DFT results

1. 4H-SiC, Sc–vacancy complex (ScSi–VC), on the hexagonal site of C and the quasi-cubic site of Si, net spin 1 μB at charge 0 and 0 μB at charge -1: hybrid DFT (HSE06) (remark: the spin is unsure; such values missed their lab check) lattice relaxation energy in charge state 0, starting from the relaxed structure of charge state -1 0.44 eV, Huang–Rhys S of the final charge state 0 after a vertical transition at the geometry of charge state -1 8.4, effective phonon energy ħΩ in charge state 0, along the 0/-1 configuration coordinate 45 meV, lattice relaxation energy in charge state -1, starting from the relaxed structure of charge state 0 0.41 eV, Huang–Rhys S of the final charge state -1 after a vertical transition at the geometry of charge state 0 7.7, effective phonon energy ħΩ in charge state -1, along the 0/-1 configuration coordinate 47 meV
2. bixbyite In$_2$O$_3$, Mn-for-In substitution (MnIn), on the In site with 6 O neighbours at a mean 2.19 Å, net spin 3 μB at charge +1 and 4 μB at charge 0, in a metastable form at charge +1: DD-r2SCAN (remark: such values missed their lab check) lattice relaxation energy in charge state +1, starting from the relaxed structure of charge state 0 1.17 eV, Huang–Rhys S of the final charge state +1 after a vertical transition at the geometry of charge state 0 26, effective phonon energy ħΩ in charge state +1, along the +1/0 configuration coordinate 42 meV, lattice relaxation energy in charge state 0, starting from the relaxed structure of charge state +1 1.48 eV, Huang–Rhys S of the final charge state 0 after a vertical transition at the geometry of charge state +1 37, effective phonon energy ħΩ in charge state 0, along the +1/0 configuration coordinate 37 meV
3. hexagonal GaN, P–vacancy complex (PN–VGa), net spin 1 μB at charge 0 and 0 μB at charge -1: DFT (r2SCAN) (remark: the same atoms are lower as another defect; it has rearranged away from the named sites; one charge would lose its carrier to a band; from an extrapolated curve; such values missed their lab check) lattice relaxation energy in charge state -1, starting from the relaxed structure of charge state 0 2.55 eV
4. β-Ga$_2$O$_3$ (C2/m, no. 12), Os-for-Ga substitution (OsGa), on the Ga site with 6 O neighbours at a mean 2.00 Å, net spin 3 μB at charge +2 and 2 μB at charge +1: DFT (r2SCAN) (remark: such values missed their lab check) lattice relaxation energy in charge state +2, starting from the relaxed structure of charge state +1 0.80 eV, Huang–Rhys S of the final charge state +2 after a vertical transition at the geometry of charge state +1 15, effective phonon energy ħΩ in charge state +2, along the +2/+1 configuration coordinate 44 meV, lattice relaxation energy in charge state +1, starting from the relaxed structure of charge state +2 0.82 eV, Huang–Rhys S of the final charge state +1 after a vertical transition at the geometry of charge state +2 15, effective phonon energy ħΩ in charge state +1, along the +2/+1 configuration coordinate 45 meV